Simulation summary

Q: What does r2SCAN + defect scattering theory give for Mo on Co's site in CoSi (P213) (remark: not checked against measurements; only the initial slope, as a whole at.% may add far less)?
A: The residual resistivity in the dilute limit is 712 μΩ cm per at.%.

Q: What does r2SCAN + defect scattering theory give for a silicon substitutional in Nb (Im$\bar{3}$m)?
A: The residual resistivity in the dilute limit is 4.97 μΩ cm per at.%.

Q: What does LAK + defect scattering theory give for chlorine on the aluminum site in NiAl (Pm$\bar{3}$m) (remark: not checked against measurements)?
A: The residual resistivity in the dilute limit is 12.2 μΩ cm per at.%.

Q: What does r2SCAN + defect scattering theory give for W on Si's site in RhSi (Pnma) (remark: not checked against measurements; only the initial slope, as a whole at.% may add far less; may not be converged with the cell's size)?
A: The residual resistivity in the dilute limit (averaged over directions) is 154 μΩ cm per at.%, the residual resistivity in the dilute limit (along a) is 319 μΩ cm per at.%, the residual resistivity in the dilute limit (along b) is 40.6 μΩ cm per at.% and the residual resistivity in the dilute limit (along c) is 102 μΩ cm per at.%.

Task: estimate the PBEsol + defect scattering theory result for Zr vacancy in Zr4Al3 (P6/mmm) (the 2d Zr site) (remark: not checked against measurements).
Answer: residual resistivity in the dilute limit (averaged over directions) 40.4 μΩ cm per at.%

Q: What does r2SCAN + defect scattering theory give for Ta on Cu's site in CuAl2 (I4/mcm) (remark: not checked against measurements)?
A: The residual resistivity in the dilute limit (averaged over directions) is 19.2 μΩ cm per at.%, the residual resistivity in the dilute limit (along a) is 19.9 μΩ cm per at.% and the residual resistivity in the dilute limit (along c) is 17.8 μΩ cm per at.%.

Q: What does RPBE + defect scattering theory give for interstitial Cl in RhAl (Pm-3m) (remark: not checked against measurements)?
A: The residual resistivity in the dilute limit is 19.7 μΩ cm per at.%.

Task: estimate the LAK + defect scattering theory result for antisite lithium on the aluminum sublattice in LiAl (Fd$\bar{3}$m) (remark: not checked against measurements).
Answer: residual resistivity in the dilute limit 110 μΩ cm per at.%

Q: What does PBEsol + defect scattering theory give for a hafnium substitutional in Mo (Im$\bar{3}$m)?
A: The residual resistivity in the dilute limit is 0.978 μΩ cm per at.%.

Q: What does LAK + defect scattering theory give for Mg on Al's site in Al3Zr (I4/mmm) (the 4c Al site, D023 structure) (remark: not checked against measurements)?
A: The residual resistivity in the dilute limit (averaged over directions) is 2.77 μΩ cm per at.%.

Task: estimate the LAK + defect scattering theory result for a fluorine interstitial defect in MoSi$_{2}$ (I4/mmm) (remark: not checked against measurements; only the initial slope, as a whole at.% may add far less; may not be converged with the cell's size).
Answer: residual resistivity in the dilute limit (averaged over directions) 34.5 μΩ cm per at.%

Q: What does r2SCAN + defect scattering theory give for a hydrogen interstitial defect in TiSi$_{2}$ (Fddd) (a < b < c axis setting) (remark: not checked against measurements)?
A: The residual resistivity in the dilute limit (averaged over directions) is 1.13 μΩ cm per at.%, the residual resistivity in the dilute limit (along a) is 1.11 μΩ cm per at.%, the residual resistivity in the dilute limit (along b) is 1.21 μΩ cm per at.% and the residual resistivity in the dilute limit (along c) is 1.08 μΩ cm per at.%.